Simulation summary

otherwise hydrogen-saturated 2×1 silicon (001) surface, band of the twist of SiH2 bonded to Ge and Si (mixed with the rock of SiH3 bonded to Si; wag of SiH2 bonded to Ge and Si; one mode per cell) at the reacting site after the step Si2H6(g) → Si2H5* + H* (at the two atoms of one dimer (bare Si and bare Ge)), 2.4 nm² cell by DFT (PBEsol) (remark: not checked against measurements; the product may have lower forms; rough, from few k-points) -> IR band intensity per simulation cell (sum over both field directions parallel to the surface) 83 km/mol
Ge(100)-(2×1), with one OH and one H on each dimer, and every OH on the same side of the row, band of the O-H stretch of hydrogen-bonded OH bonded to Ge (one mode per cell) at the reacting site after the step O-H* + Hf(NMe2)4 → O-Hf(NMe2)3* + HNMe2, 1.3 nm² cell by r2SCAN+rVV10 (remark: not checked against measurements; this method's intensities are noisy on Si and Ge, and weak ones by twofold or more; the product may have lower forms) -> IR intensity per cell with the field normal to the surface 240 km/mol
a-SiO$_{2}$ (4.1 OH/nm²), band of the antisymmetric Si-Cl stretch of Cl bonded to Si (3 modes per cell) at the reacting site after the step O-H* + Si2Cl6 → O-Si(SiCl3)Cl2* + HCl (SiCl3 = trichlorosilyl), 1.5 nm² cell by DFT (PBEsol) (remark: not checked against measurements; one small patch, and a learned potential made the glass; the product may have lower forms) -> IR intensity per cell with the field normal to the surface 76 km/mol
clean β-Si$_{3}$N$_{4}$(0001) slab, band of the C-H stretch of CH2 bonded to C and N (the highest in wavenumber of 3 such; 2 modes per cell) at the reacting site after the step Hf(NEtMe)4 → Hf(NEtMe)3* + NEtMe*, 1.5 nm² cell by rev-vdW-DF2 (remark: not checked against measurements; the product may have lower forms) -> IR intensity per cell with the field normal to the surface 0.6 km/mol
hydroxylated m-HfO$_{2}$($\bar{1}$11) (2.3 terminal OH and 2.3 μ-OH per nm²), band of the O-H stretch of OH bonded to Hf (one mode per cell) at the reacting site before the step O-H* + ZnEt2 → O-ZnEt* + C2H6, 1.3 nm² cell by r2SCAN+rVV10 (remark: not checked against measurements) -> IR intensity per cell with the field normal to the surface 13 km/mol
4H-SiC(11$\bar{2}$0) covered with hydrogen except at the reacting site, band of the rock of SiH3 bonded to C (mixed with the motion of the slab's own bonds; the higher in wavenumber of 2 such; one mode per cell) at the reacting site after the step SiH4(g) → SiH3* + H* (at two bonded surface atoms (bare Si and bare C)), 1.1 nm² cell by rev-vdW-DF2 (remark: not checked against measurements; the product may have lower forms) -> IR intensity per cell with the field normal to the surface 0.0 km/mol
AlN(10$\bar{1}$0) fully covered with Al–NH$_{2}$ and N–H groups (one adsorbate per top-layer Al or N), band of the symmetric N-H stretch of NH2 bonded to Al and Hf (one mode per cell) at the reacting site after the step N-H* + HfCl4 → N-HfCl3* + HCl, 0.9 nm² cell by rev-vdW-DF2 (remark: not checked against measurements; the product may have lower forms) -> IR intensity per cell with the field normal to the surface 2.4 km/mol